First-principles data

r2SCAN+rVV10 run on cubic CoFe₇ in Fm3̄m finished: spin polarisation near the Fermi level = -71.95 %, largest spin moment on one atom = 2.899 μB
GGA-PBEsol run on monoclinic Co₂Cu₅Ni₅ in C2/m, under biaxial strain of +0.75% in the (001) plane finished: spin polarisation near the Fermi level = -53.41 %, largest spin moment on one atom = 1.730 μB, energy relative to the unstrained cell = 0.807 meV/atom, mean in-plane stress, positive in tension = 1.595 GPa
MS1 run on tetragonal O₂Pr₂Zr in I4/mmm finished: spin polarisation near the Fermi level = 46.83 %, largest spin moment on one atom = 1.756 μB
BLYP run on monoclinic Au₅Ni₄ in C2/m (remark: doubtful) finished: spin polarisation near the Fermi level = -60.16 %
r²SCAN run on trigonal Cl₆CuNiRb₂ in P3̄m1, under biaxial strain of +1% in the (0001) plane (remark: doubtful) finished: spin polarisation near the Fermi level = -100 %
r²SCAN run on Co3Al2 in P4/mmm (remark: doubtful) finished: spin polarisation near the Fermi level = -37.25 %
BEEF-vdW run on tetragonal NiPt₅Zn₄ in P4/mmm (remark: doubtful) finished: spin polarisation near the Fermi level = -45.46 %
r²SCAN run on rhombohedral Mo₂O₆TiV in R3 (remark: doubtful) finished: spin polarisation near the Fermi level = -28.67 %, largest spin moment on one atom = 1.643 μB
GGA-PBEsol run on tetragonal Cl₅Cs₂Rh in P4/mmm (remark: doubtful) finished: spin polarisation near the Fermi level = -14.86 %
WC run on tetragonal CoIrLu₂ in P4/mmm, lattice fixed to that of Sc₂IrCo (remark: doubtful) finished: spin polarisation near the Fermi level = 23.30 %, largest spin moment on one atom = 0.373 μB
GGA-PBEsol run on monoclinic Fe₄Ga₅Si₃ in C2 finished: spin polarisation near the Fermi level = -15.96 %, largest spin moment on one atom = 0.671 μB
r²SCAN run on hexagonal Al₃BCo₆Y₂ in P6̄m2, uniaxially strained by -3% along [0001] (remark: doubtful) finished: spin polarisation near the Fermi level = -43.58 %, energy relative to the unstrained cell = 7.333 meV/atom, uniaxial stress, positive in tension = -5.425 GPa
LDA run on rhombohedral CrMo₃N₄ in R3̄m finished: spin polarisation near the Fermi level = 23.55 %
LDA run on MnWN2 in P63/mmc (remark: doubtful) finished: spin polarisation near the Fermi level = -3.34 %
HSE06 run on tetragonal Mn₂Sn₂U in I4/mmm (remark: not the ground state) finished: spin polarisation near the Fermi level = 13.75 %, largest spin moment on one atom = 3.942 μB
r2SCAN+rVV10 run on pyrite-type MnTe2 in Pa-3 (remark: doubtful: differences from other cells or methods may come from unequal k-meshes, smearings or other settings) finished: spin polarisation near the Fermi level = -60.17 %